Calculated properties

## SnGeSTe (R3m), S_Te[0] center, periodic cell with 28 atoms
PBEsol results
mean outward shift of the defect site's first shell of neighbours: -0.185 Å
largest shift of a host atom: 0.199 Å

## LuScAlN3 (010) (Imm2), film thickness 9.0 Å
r2SCAN results
electron affinity: 2.62 eV

## LiTa2S4, neutral S vacancy (6-fold site) in a sheet, 28-atom cell, from the pure elements
PET-MAD-S 1.6 (machine-learned potential) results
formation energy: 4.39 eV

## MgCd2ZnO4 (11-20) (P3m1), film thickness 6.8 Å
PBEsol results
ionization potential: 5.64 eV